With transition-state theory on ωB97M-V//r2SCAN+rVV10, we obtain for the reaction O-[C3H9Si]* + GaMe3 → O-GaMe2* + [C3H9Si]Me (GaMe3 = trimethylgallium) at a full inhibitor layer of (dimethylamino)trimethylsilane (bound by SiMe3(NMe2) + H* → SiC3H9* + C2H7N; 2.8 per nm²) on amorphous SiO2 with 4.1 OH/nm² (1.45 nm² cell, gas at 10 Pa) (remark: not checked against measurements; one patch of a glass that a learned potential made; the slab has a lower form; with estimated vibrations) a log10 of the net rate per site in s⁻¹, ignoring competing reactions (150 °C) of -22.1, a log10 of the net rate per site in s⁻¹, ignoring competing reactions (250 °C) of -18.5 and a log10 of the net rate per site in s⁻¹, ignoring competing reactions (350 °C) of -16.0. With transition-state theory on optB88-vdW//r2SCAN+rVV10, we obtain for the reaction O-H* + HfCl4 → O-HfCl3* + HCl at a full inhibitor layer of FC6H4NH2 (bound by FC6H4NH2 + OH* → C6H5NF* + H2O; 3.3 per nm²) on amorphous HfO2 with 6.7 OH/nm² (1.19 nm² cell, gas at 10 Pa) (remark: not checked against measurements; from a constrained structure, not a true saddle; one patch of a glass that a learned potential made; the top may be a constrained point on the way into the layer; with estimated vibrations) a Arrhenius activation energy of the reaction from the adsorbed state (250 °C) of 0.43 eV, a log10 of the rate constant of the reaction from the adsorbed state in s⁻¹ (250 °C) of 9.6 and a log10 of the reaction probability per collision (250 °C) of -0.9. Calculations on the reaction C3H8ClSi* → CH2* + C2H6ClSi* at a full inhibitor layer of chlorotrimethylsilane (bound by SiMe3Cl → SiC3H8Cl* + ½ H2; 2.5 per nm²) on clean Ru(0001) surface (1.57 nm² cell) with optB88-vdW//r2SCAN+rVV10 (remark: r2SCAN+rVV10 missed its lab check on layers' densities and losses; some of the layer's molecules broke further as it was packed) yield an activation barrier of 0.06 eV. With rev-vdW-DF2//r2SCAN+rVV10, we obtain for tricarbonyl(trimethylenemethane)ruthenium adsorbed on a full inhibitor layer of aniline (bound by aniline → C6H6N* + ½ H2; 3.9 per nm²) on clean Cu(100) surface (1.01 nm² cell) (remark: not checked against measurements) a molecular adsorption energy (negative if bound) of -0.51 eV.